Computed values

- LiSbSc (space group F-43m): r2SCAN maximum local magnetic moment 0.25 μ_B, magnetization 0.00 T, absolute value of the spin polarization at E<sub>F</sub> 0.0 %, min(E<sub>non</sub>-FM) − E<sub>FM</sub> -4 meV per magnetic atom
- SnY<sub>2</sub> (space group P6<sub>3</sub>/mmc), (11-20) slab: r2SCAN work function φ 3.36 eV
- ScSn<sub>2</sub>Sr<sub>2</sub> (space group Cmcm): r2SCAN (remark: the magnetic order is undecided) maximum local magnetic moment 0.50 μ_B, magnetization 0.08 T, absolute value of the spin polarization at E<sub>F</sub> 57 %, min(E<sub>non</sub>-FM) − E<sub>FM</sub> 0.0 meV per magnetic atom
- ErSiTc (space group Pnma): r2SCAN cell volume per atom 17.7 Å³/atom
- B<sub>4</sub>HfMg<sub>2</sub> (space group R-3m), (0001) slab: r2SCAN work function φ 4.27 eV
- P<sub>2</sub>Pd (space group C2/c), (100) slab: RPBE adsorption energy of atomic hydrogen at the GGA-RPBE level -0.75 eV
- K2TeCl6 (space group P21/c): HSE06 theoretical band gap 3.43 eV
- RuSi<sub>53</sub> (space group F-43m): r2SCAN cell volume per atom 20.1 Å³/atom
- BiOTh (space group P4/nmm), spin-paired calculation: r2SCAN theoretical band gap 0.00 eV
- 10 nm film of Ga<sub>17</sub>In<sub>19</sub>N<sub>36</sub> doped with cadmium: HSE06 multiphonon and radiative capture coefficients in Shockley-Read-Hall statistics common logarithm of the Shockley–Read–Hall recombination lifetime -4.58 s
- GeHoPd (space group Imm2), (031) slab: r2SCAN γ<sub>surf</sub> 1.23 J/m^2
- CN<sub>6</sub>Si<sub>4</sub>Y<sub>2</sub> (space group P6<sub>3</sub>): r2SCAN cell volume per atom 11.8 Å³/atom